Simulation summary

TASK gives RbCsI2S6 (space group Pm) (remark: doubtful) a hole effective mass m_h* harmonically averaged over directions of 1.656 m_0.
GGA-PBEsol gives Al2PSb (space group R3m) (P = 3 GPa) a lowest q = 0 optical phonon frequency ν_opt (minus sign if imaginary) of 35.50 cm⁻¹, a mean κ_lat (T = 300 K) of 15.14 W/mK, an in-plane (⊥ c) lattice thermal conductivity at room temperature of 18.74 W/mK and a lattice thermal conductivity (κ_xx + κ_yy + κ_zz)/3 at room temperature with one isotope per element of 15.27 W/mK.